DFT (PBEsol) run on matlockite-type BaFCl [P4/nmm] finished: mass density = 4.663 g cm⁻³, mean distance to the closest neighbouring atom = 2.815 Å, lattice parameter a = 4.359 Å, unit-cell parameter c = 7.189 Å, ⟨d⟩ from the Cl site to its 9 NNs = 3.285 Å [measured: density 4.51 g/cm³ (tetragonal, 291 K), a = 4.391 Å (PbFCl type)]
DFT (PBEsol) run on tetragonal Ta4RhAl [I422, no. 97] finished: mass density = 14.12 g cm⁻³, mean distance to the closest neighbouring atom = 2.634 Å, lattice parameter a = 6.351 Å, unit-cell parameter c = 4.978 Å, ⟨d⟩ from the Al site to its 10 NNs = 2.663 Å
DFT (PBEsol) run on tetragonal CoPd4Ni2Cu [P4mm, no. 99] finished: mass density = 10.84 g cm⁻³, mean distance to the closest neighbouring atom = 2.590 Å, lattice parameter a = 2.671 Å, unit-cell parameter c = 14.29 Å, ⟨d⟩ from the Pd site to its 12 NNs = 2.623 Å
DFT (PBEsol) run on Ti3Pt [Pm-3m] finished: mass density = 8.950 g cm⁻³, mean distance to the closest neighbouring atom = 2.811 Å, lattice parameter a = 3.976 Å, ⟨d⟩ from the Ti site to its 12 NNs = 2.811 Å
r2SCAN meta-GGA run on Ir7In [Fm-3m] finished: mass density = 20.57 g cm⁻³, mean distance to the closest neighbouring atom = 2.752 Å, lattice parameter a = 7.784 Å, ⟨d⟩ from the In site to its 12 NNs = 2.752 Å
r2SCAN meta-GGA run on rhombohedral Sc4AuAg2Al [R-3m, no. 166] finished: mass density = 6.526 g cm⁻³, mean distance to the closest neighbouring atom = 2.887 Å, lattice parameter a = 4.811 Å, unit-cell parameter c = 23.60 Å, ⟨d⟩ from the Al site to its 14 NNs = 3.119 Å
r2SCAN meta-GGA run on cubic Sr2CuSb [Fm-3m, no. 225] finished: mass density = 4.959 g cm⁻³, mean distance to the closest neighbouring atom = 3.397 Å, lattice parameter a = 7.846 Å, ⟨d⟩ from the Cu site to its 8 NNs = 3.397 Å
r2SCAN meta-GGA run on monoclinic sodium sulfite [P21/c, no. 14] finished: mass density = 2.720 g cm⁻³, mean distance to the closest neighbouring atom = 1.804 Å, lattice parameter a = 5.436 Å, b = 6.012 Å, unit-cell parameter c = 10.85 Å, angle between the a and c axes of the conventional cell = 119.8 degrees [measured: Na2SO3 (P-3): density 2.63 g/cm³ (288 to 298 K)]
r2SCAN+D3(BJ) run on monoclinic C6H4BCl3N2S [C2/m, no. 12] finished: mass density = 1.772 g cm⁻³, mean distance to the closest neighbouring atom = 1.338 Å, lattice parameter a = 14.85 Å, b = 7.151 Å, unit-cell parameter c = 9.912 Å, angle between the a and c axes of the conventional cell = 115.5 degrees
r2SCAN+D3(BJ) run on rock-salt mercury sulfide finished: mass density = 9.294 g cm⁻³, mean distance to the closest neighbouring atom = 2.749 Å, lattice parameter a = 5.499 Å, minimum Hg–neighbor distance d_min = 2.749 Å [measured: HgS (trigonal, red, P3121): density 8.1 g/cm³ (293 K)]
r2SCAN meta-GGA run on tetragonal Co2Pt2Ni3Al7 [P4/mmm, no. 123] finished: mass density = 8.379 g cm⁻³, mean distance to the closest neighbouring atom = 2.495 Å, lattice parameter a = 2.856 Å, unit-cell parameter c = 21.21 Å, ⟨d⟩ from the Co site to its 14 NNs = 2.652 Å
r2SCAN+D3(BJ) run on monoclinic C8H4F2O2 [C2/c, no. 15] finished: mass density = 1.530 g cm⁻³, mean distance to the closest neighbouring atom = 1.212 Å, lattice parameter a = 18.33 Å, b = 3.562 Å, unit-cell parameter c = 13.51 Å, angle between the a and c axes of the conventional cell = 123.2 degrees